{"formula": "CaTi2F10", "sg": "C2, no. 5", "xc": "DFT-r2SCAN", "electron effective mass along c [m₀]": 4.9}
{"formula": "Sr6PN2I3", "sg": "C2/m, no. 12", "xc": "r2SCAN+rVV10", "effective electron mass at 18° to the a direction [m₀]": 0.51, "m_e* (18° from c*) [m₀]": 0.57, "electron effective mass m_e* along the b direction [m₀]": 0.59}
{"formula": "Cu2CoCrO4", "sg": "P-3m1, no. 164", "xc": "r2SCAN+U", "m_e* (∥ ab) [m₀]": 1.2, "electron effective mass along c [m₀]": 2.8}
{"formula": "HgPdBr6", "sg": "C2/m, no. 12", "xc": "r2SCAN+rVV10", "effective electron mass at 16° to the a direction [m₀]": 0.85, "electron effective mass m_e* along the b direction [m₀]": 1.1, "m_e* (16° from c*) [m₀]": 1.8}
{"formula": "MnGeN2", "sg": "Pna21", "xc": "DFT-r2SCAN", "electron effective mass along c [m₀]": 0.30, "electron effective mass m_e* along the b direction [m₀]": 0.32, "electron effective mass along the a axis [m₀]": 0.35}
{"formula": "Li3Er3SnS8", "sg": "R-3m", "xc": "DFT-r2SCAN", "m_e* (∥ ab) [m₀]": 0.26, "electron effective mass along c [m₀]": 0.73}
{"formula": "RbSbSe2", "sg": "P-1, no. 2", "xc": "r2SCAN+rVV10", "electron effective mass m_e* (4° off the b-axis) [m₀]": 0.26, "m_e* (5° from c*) [m₀]": 3.9, "CB effective mass m_e* at 16° from the a* direction [m₀]": 7.8}
{"formula": "Sr6Mn5O15", "sg": "R32, no. 155", "xc": "r2SCAN+U", "m_e* (∥ ab) [m₀]": 6.6, "electron effective mass along c [m₀]": 2.6}
{"formula": "C13H9CoNO5", "sg": "C2/c, no. 15", "xc": "r2SCAN+rVV10", "electron mass 33° off the [101] direction [m₀]": 2.6, "electron mass 20° off the [10−1] direction [m₀]": 4.0, "electron effective mass m_e* along the b direction [m₀]": 6.8}
{"formula": "C24H18Cl2N4O2", "sg": "P-1, no. 2", "xc": "r2SCAN+rVV10", "effective electron mass at 11° to the b* axis [m₀]": 0.90, "effective electron mass at 9° to the a direction [m₀]": 4.7}
{"formula": "Ba4HfRu3O12", "sg": "R-3m", "xc": "DFT-r2SCAN", "m_e* (∥ ab) [m₀]": 3.3, "electron effective mass along c [m₀]": 15}
{"formula": "Ni2Mn3O8", "sg": "C2/m, no. 12", "xc": "r2SCAN+U", "m_e* (3° from c*) [m₀]": 1.2, "electron effective mass m_e* along the b direction [m₀]": 2.4, "effective electron mass at 3° to the a direction [m₀]": 2.5}
{"formula": "BiAlRuO6", "sg": "P42nm, no. 102", "xc": "DFT-r2SCAN", "m_e* (∥ ab) [m₀]": 0.56, "electron effective mass along c [m₀]": 0.28}
{"formula": "C6H12Cl2MnN4O2", "sg": "P21/c, no. 14", "xc": "r2SCAN+rVV10", "electron effective mass m_e* along the b direction [m₀]": 9.6, "electron effective mass along the a axis [m₀]": 12}
{"formula": "double perovskite Ca2InOsO6", "xc": "DFT-r2SCAN", "m_e* (8° from c*) [m₀]": 1.2, "electron effective mass m_e* along the b direction [m₀]": 1.8, "effective electron mass at 8° to the a direction [m₀]": 1.8}
{"formula": "ZnO", "sg": "R3m, no. 160", "xc": "DFT-r2SCAN", "m_e* (∥ ab) [m₀]": 0.20, "electron effective mass along c [m₀]": 0.20, "experimental value": "ZnO (P63mc): electron mass = 0.28 m_e (single crystal, in the basal plane, bare mass, magnetic field parallel to c, cyclotron resonance); ZnO (wurtzite, P63mc): electron mass = 0.28 m_e (along c, 300 K)"}
{"formula": "GdBi3O4Cl4", "sg": "Pmm2", "xc": "r2SCAN+rVV10", "electron effective mass along the a axis [m₀]": 0.32, "electron effective mass m_e* along the b direction [m₀]": 0.32, "electron effective mass along c [m₀]": 0.44}
{"formula": "NaPbMnBr5", "sg": "C2/c", "xc": "r2SCAN+U+rVV10", "electron effective mass at 3° from the c axis [m₀]": 0.50, "CB effective mass m_e* at 3° from the a* direction [m₀]": 5.9, "electron effective mass m_e* along the b direction [m₀]": 12}
{"formula": "Ti(SeO3)2", "sg": "P21/c, no. 14", "xc": "DFT-r2SCAN", "effective electron mass at 3° to the a direction [m₀]": 1.5, "electron effective mass m_e* along the b direction [m₀]": 1.6, "m_e* (3° from c*) [m₀]": 4.4}
{"formula": "Sr2SiTe2S2", "sg": "P21/m, no. 11", "xc": "r2SCAN+rVV10", "electron effective mass along c [m₀]": 0.18, "electron effective mass m* parallel to the reciprocal axis a* [m₀]": 0.92, "electron effective mass m_e* along the b direction [m₀]": 1.0}
{"formula": "CaMg3(CO3)4", "sg": "R32", "xc": "DFT-r2SCAN", "m_e* (∥ ab) [m₀]": 1.6, "electron effective mass along c [m₀]": 2.1}
{"formula": "Cs2Ag2SeS", "sg": "P21/m, no. 11", "xc": "r2SCAN+rVV10", "electron effective mass m_e* along the b direction [m₀]": 0.43, "effective electron mass at 13° to the a direction [m₀]": 0.89, "m_e* (13° from c*) [m₀]": 1.4}
{"formula": "HgCdBr2", "sg": "R-3m, no. 166", "xc": "r2SCAN+rVV10", "m_e* (∥ ab) [m₀]": 0.31, "electron effective mass along c [m₀]": 0.22}
{"formula": "BaLaTcN4", "sg": "P21/m, no. 11", "xc": "DFT-r2SCAN", "electron effective mass m_e* along the b direction [m₀]": 0.95, "electron effective mass at 5° from the c axis [m₀]": 1.0, "CB effective mass m_e* at 5° from the a* direction [m₀]": 6.4}
{"formula": "Li2AmBr6", "sg": "P-31m, no. 162", "xc": "r2SCAN+rVV10", "m_e* (∥ ab) [m₀]": 7.6, "electron effective mass along c [m₀]": 4.2}
{"formula": "Mn2TeS6", "sg": "C2/m, no. 12", "xc": "r2SCAN+rVV10", "electron effective mass m_e* along the b direction [m₀]": 0.48, "electron effective mass at 5° from the c axis [m₀]": 1.1, "CB effective mass m_e* at 5° from the a* direction [m₀]": 7.9}
{"formula": "GeAs2Se4", "sg": "R-3m", "xc": "r2SCAN+rVV10", "m_e* (∥ ab) [m₀]": 0.13, "electron effective mass along c [m₀]": 0.66}
{"formula": "SrP2S6", "sg": "C2/c, no. 15", "xc": "r2SCAN+rVV10", "m_e* (23° from c*) [m₀]": 1.3, "electron effective mass along [10−1] [m₀]": 1.6, "electron effective mass m_e* along the b direction [m₀]": 8.9}
{"formula": "Sr2Bi2O7", "sg": "Imma, no. 74", "xc": "DFT-r2SCAN", "electron effective mass m_e* along the b direction [m₀]": 0.30, "electron effective mass along c [m₀]": 0.30, "electron effective mass along the a axis [m₀]": 0.35}
{"formula": "Cs5CoO2Te", "sg": "P4/mmm, no. 123", "xc": "r2SCAN+rVV10", "m_e* (∥ ab) [m₀]": 1.5, "electron effective mass along c [m₀]": 0.55}
{"formula": "KCu3F8", "sg": "C2/m, no. 12", "xc": "DFT-r2SCAN", "electron mass 21° off the [101] direction [m₀]": 0.80, "electron effective mass m_e* along the b direction [m₀]": 6.6}
{"formula": "K6ZnS4", "sg": "P63mc, no. 186", "xc": "r2SCAN+rVV10", "m_e* (∥ ab) [m₀]": 0.41, "electron effective mass along c [m₀]": 0.51}